Calculated properties

compound; symmetry; system; functional; compression modulus [GPa]; measured
WRb2Cl6; Fm-3m, No. 225; with the lattice vectors of Cs2WCl6; SevenNet-l3i5 (machine-learned potential); 6; -
B1 potassium bromide; -; -; SevenNet-0 (machine-learned potential); 7; bulk modulus 14.8 GPa (NaCl structure, 298 K, adiabatic)
alpha-divanadium pentoxide; Pmmn, No. 59; -; PBE+D3(BJ); 63; bulk modulus 50 GPa
HgZnTe2; P63mc; -; PET-OMat-S (machine-learned potential); 38; -
Pb2WTeO8; I-4; -; SevenNet-0 (machine-learned potential); 66; -
Nb5Ta2C7; C2/m, No. 12; -; MACE-MPA-0 (machine-learned potential); 347; -
In3AuPAs3; Amm2, No. 38; -; SevenNet-l3i5 (machine-learned potential); 50; -
Ni4PtCo2Fe; P-4m2, No. 115; -; MACE-MPA-0 (machine-learned potential); 211; -